crystal; space group; system; functional; remark; result
diamond-cubic Ge; Fd-3m; interstitial Fe, neutral, 2 unpaired electrons; r²SCAN; sensitive to a small gap between the defect's levels; "stretching force constant between Fe and Ge (the 4 nearest Ge) 2.5 eV/Å²; stretching force constant between Fe and Ge (the 5th to 10th nearest Ge) 0.9 eV/Å²"
bilayer of HfSSe (Se-Hf-S from the bottom) on HfSSe (S-Hf-Se from the bottom) midway between AbC AbC and AbC BcA stacking; -; sites lettered from the bottom, anions in capitals; rev-vdW-DF2; "not checked against measurements; sensitive to the choice of valence shells"; "energy relative to AbC AbC stacking 29.59 meV per unit cell; interlayer spacing between the facing atomic planes 3.207 Å"
MgO2Zn; Pmc21, No. 26; Mn_{Mg}, an ordered alloy; r²SCAN; -; "Bader charge of the Mn atom (defect charge +3) 1.99 e; Bader charge of the Mn atom (defect charge +2) 1.89 e; Bader charge of the Mn atom (defect charge +1) 1.72 e; Bader charge of the Mn atom (defect charge 0) 1.42 e"
NH3-assisted hydrolysis of the Si–H bond of the silicon cluster model Si(SiH3)(OH)2-H in aqueous solution; -; 3 further explicit waters, etchant at 1 mol/L, associative path; ωB97M-V/SMD//B3LYP-D4; "this method missed its lab check; the change with temperature is unreliable"; "Gibbs energy barrier at 80 °C (largest rise from the reactants or any minimum reached first) 80.1 kJ/mol; log10 of the Eyring rate per bond in s⁻¹ (80 °C, 1 mol/L of etchant) 1.0"
Si–N bond-breaking reaction between HF2⁻ and a cluster mimicking silicon nitride (Si(OH)3-NHSiH3) under aqueous conditions; -; 1 further explicit water, etchant at 1 mol/L, associative path; PBE0-D3(BJ)/SMD//B3LYP-D4; "this method missed its lab check; with so few waters the separated reactants lie too high, so the etchant seems too reactive"; "Gibbs energy of the reactant complex relative to the separated reactants (25 °C) 5.1 kJ/mol; Gibbs energy of the first transition state relative to the separated reactants (Si-F forms, 25 °C) 43.5 kJ/mol; Gibbs energy of the first intermediate relative to the separated reactants (adduct, 25 °C) 25.4 kJ/mol; Gibbs energy of the second transition state relative to the separated reactants (2 H transfers, 25 °C) 59.6 kJ/mol; Gibbs energy of the second intermediate relative to the separated reactants (adduct, 25 °C) 13.8 kJ/mol; Gibbs energy of the third transition state relative to the separated reactants (Si-N breaks, 25 °C) 18.7 kJ/mol"
HfZrO4; Pc; C on O's site next to Ga on Hf's site, polar orthorhombic phase, Hf and Zr in alternate (001) planes, charge +3, on the O site with 2 Zr at 2.04 to 2.16 Å and 1 Hf at 2.13 Å, atom: Ga with 4 O at 1.83 to 2.16 Å and 1 C at 1.94 Å, part of the defect; HSE06 ΔSCF on r²SCAN geometries; such values missed their lab check, which had only other elements; core-level Ga 2p binding-energy shift (relative to Ga on Hf's site at charge -1) 0.02 eV
gas-phase reaction of Hf(N(CH3)2)4 with H2O2 to form Hf(N(CH3)2)3(OOH) and HN(CH3)2; -; -; PBE0-D3(BJ)//ωB97X-D3(BJ); the same calculation in ωB97M-V missed its lab check on transition metals' reaction enthalpies; reaction enthalpy at 298 K -73.6 kJ/mol
Si-O acid hydrolysis step in wet etching of Hf silicate with aqueous H3O⁺ (cluster model SiF3-OHf(OH)3); -; 3 further explicit waters, etchant at 1 mol/L, associative path; LC-ωPBE-D3(BJ)/SMD//B3LYP-D4; "this method missed its lab check; includes the metal's uptake of water; the metal may hold too few waters; forms with a further bridge, which can be much lower, were left out"; Gibbs energy of the product complex relative to the separated reactants (25 °C) -36.8 kJ/mol
atomic chlorine adsorbed on the Si-terminated (10-12) surface of TaSi2 with 7.9 preadsorbed CH3 per nm²; -; 1.53 nm² cell; r²SCAN+rVV10//rev-vdW-DF2; "the same calculation in rev-vdW-DF2 missed its lab check on clean surfaces; the surface itself rearranges; the layer has a lower arrangement that the search missed"; "adsorption energy (negative if bound) -3.76 eV; change in adsorption energy from the clean surface (positive if weaker) -0.04 eV"
Cu(hfac)(cod) adsorbed on Al-terminated θ-CuAl2(001) precovered with 13.7 H per nm²; -; 1.83 nm² cell, cod: 1,5-cyclooctadiene, hfac: hexafluoroacetylacetonate; rev-vdW-DF2; "the surface itself rearranges; the layer rearranges into a higher form than its reference, and a lower one may exist; an adsorbed state may be short-lived; it may split as it lands; may include a further rebuilding of the surface"; "longest O-C bond length within the adsorbate 1.45 Å; longest C-F bond length within the adsorbate 1.38 Å"
an extra Sc atom in hydrogenated amorphous silicon nitride (SiN:H) with 20% H; -; charge 0, mean over cells' lowest sites; PBEsol on r²SCAN geometries; "not checked against measurements; the glass is a bond-switching model; the guest binds to a flaw of the glass in some cells"; "solution energy (against bulk Sc) -0.80 eV; solution energy (against a free Sc atom) -5.33 eV"
the reaction SiH2Cl2* → SiHCl2* + H* on Si-terminated tetragonal WSi2(112) precovered with 18.5 W per nm²; -; 1.24 nm² cell; optB88-vdW//rev-vdW-DF2; "the same calculation in rev-vdW-DF2 missed its lab check on clean surfaces' barriers; the surface itself rearranges; an adsorbed state may be short-lived; it may split as it lands; the layer is metastable; only an estimate, as no saddle converged; a reactant or product has no intact minimum; further bonds break past the saddle"; activation barrier from the adsorbed reactant 0.12 eV
bare, unpassivated (10-10) AlN; -; "surface Al atom (bonded to 3 N, and to F of the adsorbate; 0.1 Å above the adsorbate-free surface's top heavy atom; one of 2 alike) beside reacted BF3 (split into BF2 (on Al and N) and F (on Al)), coverage 1.08 per nm²"; PBEsol ΔSCF on r²SCAN+rVV10 geometries; "its lab check passed, but had no case like this; other products may be lower"; core-level Al 2p3/2 binding-energy shift (relative to the substrate's own line) 0.87 eV
HCO on F/Rh(111) at an F precoverage of 9.9 atoms/nm²; -; 1.01 nm² cell; rev-vdW-DF2; "this method missed its lab check on clean surfaces; an adsorbed state may be short-lived"; change in adsorption energy from the clean surface (positive if weaker) 0.26 eV
Ge4S3Se; P-1, No. 2; Br_{Se}, an ordered alloy; r²SCAN+rVV10 with HSE06 band edges; "may be too deep; only probably shallow; this method missed its lab check"; "transition level above valence band (+1/0) 1.58 eV; transition level below conduction band (+1/0) 0.03 eV"
α-BeO; -; B_{O}, charge -3, no free-carrier scattering, 1e20 defects/cm³, averaged over directions; PBEsol (partly with r²SCAN force constants) + T-matrix and Boltzmann transport; "the same calculation in r2SCAN missed its lab check on dopants that give free carriers; the defect's scattering is probably a little low"; "lattice thermal conductivity at 300 K (free paths limited by boundaries to 20 nm) 35.8 W/(m K); lattice thermal conductivity at 300 K (free paths limited by boundaries to 100 nm) 67.2 W/(m K); lattice thermal conductivity at 300 K (free paths limited by boundaries to 1000 nm) 107 W/(m K)"